DFT results

| Formula | Space group | Theory | Computed band gap [eV] |
|---|---|---|---|
| Zr2AsTe | R3m | DFT-r2SCAN | 0.00 |